DFT results

AlHF2(a) → AlHF(a) + F(a) on the Mo(110) facet was studied in harmonic transition-state theory on optB88-vdW//rev-vdW-DF2 (remark: the same calculation in rev-vdW-DF2 missed its lab check on barriers), where its log10 of the reverse rate constant in s⁻¹ at 300 °C, per site at unit coverages equals 12.0 and its base-10 logarithm of the reactive sticking coefficient at 300 °C equals 0.0.
the reaction Ti(N(CH3)2)2* + H* → Ti(N(CH3)2)* + HN(CH3)2* on Al-terminated γ-TiAl(110) was studied in harmonic transition-state theory on RPBE//rev-vdW-DF2 (remark: the saddle is only one stage's, and another may be higher; DFT didn't follow the whole path), where its log10 of the reverse rate constant in s⁻¹ at 300 °C, per site at unit coverages equals 8.9.
the dissociation of adsorbed H2 into 2 H adatoms on Rh(111) at a Cp coverage of 1.3 nm⁻² (slab cell with a surface area of 1.57 nm²) was studied in harmonic transition-state theory on r2SCAN+rVV10//rev-vdW-DF2 (remark: the same calculation in rev-vdW-DF2 missed its lab check on clean surfaces' barriers; the slab's lower magnetic state isn't used), where its log10 of the reverse rate constant in s⁻¹ at 300 °C, per site at unit coverages equals 7.6 and its log10 of the probability of reaction per impinging gas molecule at 300 °C, provided the layer does not block it equals 0.0.
the reaction Al(acac)(CH3)2* → Al(CH3)2* + acac* on Al-terminated θ-CuAl2(001) (acac: acetylacetonate) was studied in harmonic transition-state theory on rev-vdW-DF2 (remark: this method missed its lab check on barriers; the surface itself rearranges), where its log10 of the reverse rate constant in s⁻¹ at 300 °C, per site at unit coverages equals 9.7.
the Langmuir–Hinshelwood step HI* + Cl* → HCl* + I* on the (0001) surface of Ru precovered with 7.9 Cl per nm² (slab cell with a surface area of 1.02 nm²) was studied in harmonic transition-state theory on rev-vdW-DF2 (remark: this method missed its lab check on clean surfaces' barriers; the barrier may be too high, as the path starts above the reactants' lowest state), where its log10 of the reverse rate constant in s⁻¹ at 300 °C, per site at unit coverages equals 0.5.
the reaction SiCH3* + H* → CH4* + Si* on Si-terminated C54-TiSi2(111) was studied in harmonic transition-state theory on optB88-vdW//rev-vdW-DF2 (remark: the same calculation in rev-vdW-DF2 missed its lab check on barriers; the surface itself rearranges), where its log10 of the reverse rate constant in s⁻¹ at 300 °C, per site at unit coverages equals -7.2.
the reaction Ti(CH3CH(CH3)OH)(CH3CH(CH3)O)N* → Ti(CH3CH(CH3)O)N* + CH3CH(CH3)OH* on N/Ti-terminated TiN(100) was studied in harmonic transition-state theory on optB88-vdW//rev-vdW-DF2 (remark: the same calculation in rev-vdW-DF2 missed its lab check on barriers; a lower minimum than the products' lies just after the saddle), where its log10 of the reverse rate constant in s⁻¹ at 300 °C, per site at unit coverages equals 13.1.
SiH2Br2* → SiHBr2* + H* on the Si-terminated NbSi2(10-12) surface was studied in harmonic transition-state theory on optB88-vdW//rev-vdW-DF2 (remark: the same calculation in rev-vdW-DF2 missed its lab check on barriers; it probably has a faster way to split), where its log10 of the reverse rate constant in s⁻¹ at 300 °C, per site at unit coverages equals 9.3 and its base-10 logarithm of the reactive sticking coefficient at 300 °C equals 0.0.